AgAu5Ga2 (I4/mcm), neutral point defect V_{Ga}, 32-atom cell by HSEsol -> mean density of states in a window of roughly ±0.4 eV centred on EF 0.221 states/eV per atom
Cu3La2PdZn4 (P-4m2) by SG4 -> mean density of states in a window of roughly ±0.4 eV centred on EF 0.673 states/eV per atom